Computed values

r2SCAN with HSE06's shift gives Se0.4Te0.3Ge0.2P0.1 glass (remark: a learned potential made the glass; this method failed a lab check: Tauc gap, between like materials) a calculated Tauc gap of 1.03 eV.
r2SCAN with HSE06's shift predicts that Zr0.5Pb0.3Ti0.2O1.7 glass (remark: a learned potential made the glass) has a calculated Tauc gap of 3.86 eV and a refractive index at 633 nm of 2.256.
r2SCAN with HSE06's shift predicts that HfO2 glass (remark: a learned potential made the glass) has a calculated Tauc gap of 5.35 eV and a refractive index at 633 nm of 2.107.
r2SCAN with HSE06's shift gives amorphous Hf60Y34Nb6 oxide (remark: a learned potential made the glass) a calculated Tauc gap of 4.76 eV and a refractive index at 633 nm of 2.073.
r2SCAN with HSE06's shift gives amorphous Zn74Si14W12 oxide (remark: a learned potential made the glass) a calculated Tauc gap of 3.78 eV and a refractive index at 633 nm of 1.932.
r2SCAN with HSE06's shift gives Ge5Se35Si15Te45 glass (remark: a learned potential made the glass; this method failed a lab check: Tauc gap, between like materials) a calculated Tauc gap of 1.02 eV.
r2SCAN with HSE06's shift gives Si0.71Al0.29OxNy glass (N/(N+O) = 0.2) (remark: a learned potential made the glass) a calculated Tauc gap of 5.89 eV and a refractive index at 633 nm of 1.604.
r2SCAN with HSE06's shift predicts that B0.65Zn0.27Al0.08O1.365 glass (remark: a learned potential made the glass) has a calculated Tauc gap of 5.60 eV and a refractive index at 633 nm of 1.631.
r2SCAN with HSE06's shift predicts that La0.51Sc0.35Lu0.14O1.5 glass (remark: a learned potential made the glass) has a calculated Tauc gap of 5.18 eV and a refractive index at 633 nm of 2.075.
r2SCAN with HSE06's shift gives Al0.51Sc0.35Lu0.14O1.5 glass (remark: a learned potential made the glass) a calculated Tauc gap of 5.69 eV and a refractive index at 633 nm of 1.863.
r2SCAN with HSE06's shift gives Sb52Se48 glass (remark: a learned potential made the glass; this method failed a lab check: Tauc gap, between like materials) a calculated Tauc gap of 0.822 eV.
r2SCAN with HSE06's shift predicts that Si0.69Ca0.31OxNy glass (N/(N+O) = 0.5) (remark: a learned potential made the glass) has a calculated Tauc gap of 4.97 eV and a refractive index at 633 nm of 1.820.
r2SCAN with HSE06's shift gives amorphous Al61Si22Y17 oxynitride with 50% N (remark: a learned potential made the glass) a calculated Tauc gap of 4.49 eV and a refractive index at 633 nm of 1.929.
r2SCAN with HSE06's shift gives amorphous Ge24Te44S32 (remark: a learned potential made the glass; this method failed a lab check: Tauc gap, between like materials) a calculated Tauc gap of 0.925 eV.
r2SCAN with HSE06's shift gives Si0.61Al0.39OxNy glass (N/(N+O) = 0.3) (remark: a learned potential made the glass) a calculated Tauc gap of 5.31 eV and a refractive index at 633 nm of 1.713.
r2SCAN with HSE06's shift gives B0.4Si0.26Al0.2Mg0.14O1.56 glass (remark: a learned potential made the glass) a calculated Tauc gap of 6.91 eV and a refractive index at 633 nm of 1.543.
r2SCAN with HSE06's shift gives amorphous Bi50Zr50 oxide (remark: a learned potential made the glass) a calculated Tauc gap of 3.58 eV.
r2SCAN with HSE06's shift predicts that amorphous Nb50La44Hf6 oxide (remark: a learned potential made the glass) has a calculated Tauc gap of 4.64 eV and a refractive index at 633 nm of 2.122.
r2SCAN with HSE06's shift predicts that B0.57Li0.35Al0.08O1.15 glass (remark: a learned potential made the glass) has a calculated Tauc gap of 7.05 eV and a refractive index at 633 nm of 1.533.
r2SCAN with HSE06's shift predicts that Si0.4Y0.36Al0.24O1.7 glass (remark: a learned potential made the glass) has a calculated Tauc gap of 6.32 eV and a refractive index at 633 nm of 1.727.
r2SCAN with HSE06's shift predicts that Ge8S50Te42 glass (remark: a learned potential made the glass; this method failed a lab check: Tauc gap, between like materials) has a calculated Tauc gap of 0.797 eV.
r2SCAN with HSE06's shift gives Hf0.58La0.42O1.79 glass (remark: a learned potential made the glass) a calculated Tauc gap of 5.32 eV and a refractive index at 633 nm of 2.074.
r2SCAN with HSE06's shift gives amorphous Si53B47 oxide (remark: a learned potential made the glass) a calculated Tauc gap of 8.39 eV and a refractive index at 633 nm of 1.455.
r2SCAN with HSE06's shift gives Si0.62Zn0.22Al0.16O1.7 glass (remark: a learned potential made the glass) a calculated Tauc gap of 4.89 eV and a refractive index at 633 nm of 1.553.